First-principles data

According to r²SCAN+rVV10, Cu2InAlSeS3 (P1) has a net moment of 0.0 μB/atom.

According to HSE06, NbAsO4 (Pnma) has a calculated band gap of 3.6 eV.

At the r²SCAN+U level, Li4Mn2TiSnO8 (P4122) shows a density of 4.45 g/cm³ and an energy above competing phases of 33 meV/atom.

According to r²SCANh, Y8SnTa3O21 (C2) has a volume of 13 Å³/atom.

At the r²SCAN level, ThNiCu2 (R-3m) shows a root-mean-square Fermi velocity of 2.64 10⁵ m/s, a plasma frequency along a of 3.08 eV, a plasma frequency along b of 3.08 eV and a plasma frequency along c of 2.50 eV.

According to HSE06, LuAgS2 (R-3m) has a volume of 26 Å³/atom.

At the r²SCAN level, Li3ScAl2C3(011) surface (Imm2) (remark: may be polar) shows a surface energy of 1.5 J/m2.

At the r²SCANh level, Ga15TiSn7IrO40 (P1) shows a calculated band gap with spin-orbit coupling of 1.48 eV and an energy above competing phases of 94 meV/atom.

At the r²SCAN level, LiRe2Al (F-43m) shows a density of 12.38 g/cm³, an energy above competing phases of 7 meV/atom, a cohesive energy of 5.29 eV/atom and a states at Fermi level of 0.20 per eV per atom.

At the r²SCAN level, Nd2SmPa3O12 (Fddd) shows a bulk modulus of 205 GPa.

According to r²SCAN+rVV10, BaSr3Mg8N8 (P2/m) has a volume of 15 Å³/atom.

At the r²SCANh level, Mg8Nb7O24(PO4) (P1) shows a volume of 12 Å³/atom.